DFT results

Within r²SCAN, TiCo₂B₄ (Immm) is found to have an electronic DOS in a window of about ±0.2 eV centered on the Fermi energy of 0.376 states/eV per atom.
LiMgPtPb (F4̄3m) was studied in LDA (VWN), where its electronic DOS in a window of about ±0.2 eV centered on the Fermi energy equals 0.267 states/eV per atom and its average electron speed at the Fermi level equals 9.522 10⁵ m/s.
Within SCAN, PdNi₂B (Cmcm) (biaxially strained by -1% in the (001) plane) is found to have an electronic DOS in a window of about ±0.2 eV centered on the Fermi energy of 0.587 states/eV per atom.
CsZrI₃ (P6₃/mmc) was studied in LDA, where its electronic DOS in a window of about ±0.2 eV centered on the Fermi energy equals 0.614 states/eV per atom.
VCu₂Ge (I4/mmm) was studied in PBEsol, where its electronic DOS in a window of about ±0.2 eV centered on the Fermi energy equals 0.845 states/eV per atom and its average electron speed at the Fermi level equals 3.284 10⁵ m/s.
Within r²SCAN, YIrGe₂ (Cmcm) (pressurized to 3 GPa) is found to have an electronic DOS in a window of about ±0.2 eV centered on the Fermi energy of 0.392 states/eV per atom.
MgPd₅Al₄ (P4/mmm) was studied in r²SCAN, where its electronic DOS in a window of about ±0.2 eV centered on the Fermi energy equals 0.323 states/eV per atom.
Within r²SCAN, C15 HfNi₂ (Fd3̄m) is found to have an electronic DOS in a window of about ±0.2 eV centered on the Fermi energy of 0.561 states/eV per atom, a Hill shear modulus of 94.32 GPa, an E_Hill of 243.6 GPa, an elastic tensor component C11 of 308.1 GPa, an elastic tensor component C12 of 137.6 GPa and an elastic tensor component C44 of 100.9 GPa.
Within PBEsol+SOC, Rh₃Zn₂Sb (P3̄m1) is found to have an electronic DOS in a window of about ±0.2 eV centered on the Fermi energy of 0.576 states/eV per atom.
Within optB88-vdW, CoTi₂Te₄ (C2/m) is found to have an electronic DOS in a window of about ±0.2 eV centered on the Fermi energy of 0.731 states/eV per atom.
Ga₃Al₂N₄P (R3m) (pressurized to 9 GPa) was studied in r²SCAN, where its electronic DOS in a window of about ±0.2 eV centered on the Fermi energy equals 0.063 states/eV per atom.
RuCrSb₂ (Pmc2₁) was studied in HSE06, where its electronic DOS in a window of about ±0.2 eV centered on the Fermi energy equals 0.180 states/eV per atom, its spin polarization around the Fermi energy equals -16.38 % and its maximum site-projected spin moment equals 3.389 μB.
Within r²SCAN, Cd₆LaSc (P4/mmm) is found to have an electronic DOS in a window of about ±0.2 eV centered on the Fermi energy of 0.374 states/eV per atom.
Within HSE06, ZnSb₂ (P3̄m1) (lattice parameters set to CdSb₂ values) is found to have an electronic DOS in a window of about ±0.2 eV centered on the Fermi energy of 0.346 states/eV per atom and an average electron speed at the Fermi level of 9.398 10⁵ m/s.
ZrTi2PdSi4 (Pm) (+1.6% biaxial strain in the (010) plane) was studied in LAK, where its electronic DOS in a window of about ±0.2 eV centered on the Fermi energy equals 0.409 states/eV per atom.
Within AM05, Sc₄Ir₃ (R3̄m) is found to have an electronic DOS in a window of about ±0.2 eV centered on the Fermi energy of 0.593 states/eV per atom.
Within optB86b-vdW, Hg₄AgAl₃ (P4/mmm) is found to have an electronic DOS in a window of about ±0.2 eV centered on the Fermi energy of 0.366 states/eV per atom.
YRu₂Cd₃ (P6/mmm) (pressurized to 10 GPa) was studied in r²SCAN+D3(BJ), where its electronic DOS in a window of about ±0.2 eV centered on the Fermi energy equals 0.853 states/eV per atom.
Mg₄RhPd₂Ag (R3̄m) was studied in LDA, where its electronic DOS in a window of about ±0.2 eV centered on the Fermi energy equals 0.413 states/eV per atom.
AuPTe (Cm) was studied in HSE06, where its electronic DOS in a window of about ±0.2 eV centered on the Fermi energy equals 0.212 states/eV per atom and its average electron speed at the Fermi level equals 7.756 10⁵ m/s.
YNi3Si2 (P6/mmm) was studied in r²SCAN+rVV10, where its electronic DOS in a window of about ±0.2 eV centered on the Fermi energy equals 0.664 states/eV per atom.
Within LDA, Na2Hg2GeSn (P-6m2) is found to have an electronic DOS in a window of about ±0.2 eV centered on the Fermi energy of 0.312 states/eV per atom.
Within optB88-vdW, HfMnAu6 (C2/m) is found to have an electronic DOS in a window of about ±0.2 eV centered on the Fermi energy of 0.431 states/eV per atom, a spin polarization around the Fermi energy of -17.45 % and a maximum site-projected spin moment of 3.938 μB.
LaPdAuSn₂ (P4/nmm) was studied in TPSS, where its electronic DOS in a window of about ±0.2 eV centered on the Fermi energy equals 0.407 states/eV per atom.
CaLaNi4As4 (P4/mmm) was studied in HSE12, where its electronic DOS in a window of about ±0.2 eV centered on the Fermi energy equals 0.277 states/eV per atom, its Hill shear modulus equals 59.47 GPa, its E_Hill equals 151.7 GPa, its elastic tensor component C11 equals 210.4 GPa, its elastic tensor component C12 equals 47.07 GPa and its elastic tensor component C13 equals 78.49 GPa.
MoTa₂Nb₄ (C2/m) (pressurized to 9 GPa) was studied in WC, where its electronic DOS in a window of about ±0.2 eV centered on the Fermi energy equals 1.092 states/eV per atom.
YAuSi (P63/mmc) was studied in r²SCAN, where its electronic DOS in a window of about ±0.2 eV centered on the Fermi energy equals 0.386 states/eV per atom, its Hill shear modulus equals 53.52 GPa, its E_Hill equals 137.7 GPa, its elastic tensor component C11 equals 221.9 GPa, its elastic tensor component C12 equals 88.99 GPa and its elastic tensor component C13 equals 71.36 GPa.
AsTe (Fm3̄m) (shear strain of +1.2% between the [001] and [110] directions) was studied in PBEsol, where its electronic DOS in a window of about ±0.2 eV centered on the Fermi energy equals 0.496 states/eV per atom and its average electron speed at the Fermi level equals 15.75 10⁵ m/s.
Within r²SCAN-L, Zr₆FeBi₂ (P6̄2m) is found to have an electronic DOS in a window of about ±0.2 eV centered on the Fermi energy of 0.998 states/eV per atom.
AlAuB₄ (P6/mmm) was studied in r²SCAN, where its electronic DOS in a window of about ±0.2 eV centered on the Fermi energy equals 0.148 states/eV per atom.
Within PBEsol, YPdGeSi (Cmcm) (biaxially strained by +0.5% in the (010) plane) is found to have an electronic DOS in a window of about ±0.2 eV centered on the Fermi energy of 0.316 states/eV per atom, a strain energy of 0.200 meV atom⁻¹ and an average of the two in-plane principal stresses (tension taken as positive) of 0.404 GPa.
MgLaAgGa2 (I-4m2) (on the lattice of MgLaAgSi2) was studied in r²SCAN-L, where its electronic DOS in a window of about ±0.2 eV centered on the Fermi energy equals 0.435 states/eV per atom.